First-principles data

reaction Al(C2H5)2(dmap)* → Al(C2H5)2* + dmap* on Al/Cu-terminated θ-CuAl2(101), dmap: 1-dimethylamino-2-propoxide
functional: rev-vdW-DF2
remark: this method puts whole depositions too far uphill
reaction energy relative to isolated adsorbed species, without coadsorbate interactions: 0.19 eV

AlH(CH3)2_ads → AlH(CH3)_ads + CH3_ads on the Al/Rh-terminated (110) face of RhAl (areal density of preadsorbed Rh = 15.8 nm⁻²), 1.01 nm² cell
functional: RPBE//rev-vdW-DF2
remark: this method puts whole depositions too far uphill; a bond is so stretched that an adsorbate may be little more than its pieces; a pose with a barely broken bond is lower; an adsorbed state may be short-lived; it may split as it lands
reaction energy relative to isolated adsorbed species, without coadsorbate interactions: -0.25 eV

Ge(110) with a full layer of F, one on each top Ge atom, etch step (*Ge)(*GeF)2GeF + F(g) → (*Ge)(*GeF)GeF2 + *GeF• (F• breaking the Ge-Ge chain bond), 1.36 nm² cell
functional: r²SCAN+rVV10
remark: not checked against measurements
reaction energy from the separated reactants to the product: -2.66 eV

glassy SiO_x at x = 1.5 (Si44O66 structural model), reaction Si-Si + H2 → Si-H + H-Si of one molecule with one Si-Si bond, lowest found in a search over such bonds
functional: rev-vdW-DF2 on r²SCAN+rVV10 geometries
remark: the same calculation in r2SCAN+rVV10 missed its lab check on reaction energies; the glass is a bond-switching model
ΔE_rxn (vs. free molecule + empty glass, negative = favourable): -0.68 eV

amorphous La2O3, reaction La-O + NH3 → La-NH2 + H-O of one molecule with one La-O bond, at one 3.6 Å bond picked for a low transition state and for a low product, with the attacked La bonded to 6 O, and the leaving O to 4 La at angles of 75°, 89°, 133° and 148° to the bond
functional: rev-vdW-DF2 on r²SCAN+rVV10 geometries
remark: the same calculation in r2SCAN+rVV10 missed its lab check on reaction energies; a learned potential made the glass; other bonds change too; the search is unsure in glasses with a metal; the molecule falls apart with no barrier; the attacked bond doesn't fully break; counted from a lower form of the glass
ΔE_rxn (vs. free molecule + empty glass, negative = favourable): -0.74 eV

hydroxylated monoclinic-phase HfO2 (-111), OH site density 2.3 per nm² terminal plus 2.3 per nm² bridging, reaction O-Hf(NMe2)3* + O3 → O-Hf(NMe2)2(NMeCH2-OOOH)* (oxidant's insertion; following O-H* + Hf(NMe2)4 → O-Hf(NMe2)3* + HNMe2; the grafted Hf is bonded to two O of the surface), 1.31 nm² cell
functional: HSE06-D3(BJ)//r²SCAN+rVV10
remark: not checked against measurements
reaction energy at the most stable site found, from separated reactants to product: -2.79 eV

SiH4* → SiH3* + H* on Ru(0001) with 3.1 Me-amd per nm², 1.59 nm² cell, Me-amd: N,N'-dimethylacetamidinate
functional: optB88-vdW//rev-vdW-DF2
remark: not checked against measurements; an adsorbed state may be short-lived; it may split as it lands
reaction energy relative to isolated adsorbed species, without coadsorbate interactions: -0.77 eV

amorphous SiO2 of low density, reaction Si-O + HCl → Si-Cl + H-O of one molecule with one Si-O bond, mean over 3 typical bonds
functional: PBE0-D3(BJ) on r²SCAN+rVV10 geometries
remark: the same calculation in r2SCAN+rVV10 missed its lab check on reaction energies; the glass is a bond-switching model
ΔE_rxn (vs. free molecule + empty glass, negative = favourable): 0.92 eV

the reaction Co(CH2CHCH2)(CO)3* → Co(CH2CHCH2)(CO)2* + CO* on Co/Si-terminated CoSi2(110)
functional: rev-vdW-DF2
remark: this method puts whole depositions too far uphill; an adsorbed state has a lower form, perhaps behind a barrier
reaction energy relative to isolated adsorbed species, without coadsorbate interactions: -2.67 eV

reaction SiCH3* + H* → CH4* + Si* on Si/Ti-terminated Ti5Si3(0001)
functional: RPBE//rev-vdW-DF2
remark: not checked against measurements; the program warned about an electronic state
reaction energy relative to isolated adsorbed species, without coadsorbate interactions: 1.09 eV

the reaction Al(N(CH3)2)(C2H5)* → Al(N(CH3)2)* + C2H5* on Al-terminated D023-ZrAl3(110)
functional: r²SCAN+rVV10//rev-vdW-DF2
remark: this method puts whole depositions too far uphill
reaction energy relative to isolated adsorbed species, without coadsorbate interactions: 0.65 eV

clean α-Al2O3(0001), etch step HBr(g) → Br (on 1 Al) + H (on 1 O), with the surface's O-Al and O-Al formed (HBr splitting its H-Br bond, starting over Al and O), 1.37 nm² cell
functional: ωB97M-V//r²SCAN+rVV10
remark: not checked against measurements
reaction energy from the separated reactants to the product: -2.06 eV
E_product − E_reactants for the same dissociation (reactants separated, product the lowest in energy found and possibly bonded otherwise than written): -2.21 eV